With SOGGA, we obtain for the (110) surface of Sr3CaZn2 (P4mm) (10.9 Å film) a work function of 2.73 eV.